DFT results

1. cristobalite-like germanium diselenide (space group I-42d), point defect Ar_i: DD-RSH-CAM (remark: this charge state isn't settled) distance from the Ar atom to its nearest neighbour, Se (charge +2) 2.77 Å, distance from the Ar atom to its nearest neighbour, Se (charge 0) 2.96 Å, distance from the Ar atom to its nearest neighbour, Se (charge -2) 3.03 Å